| formula | symmetry | theory | calculated band gap [eV] |
|---|---|---|---|
| Zn2Mg2S3Se | No. 156 | r²SCAN+D4 | 2.46 |
| laitakarite (Bi4Se3) | R-3m | HSE06+D3(BJ) | 0.00 |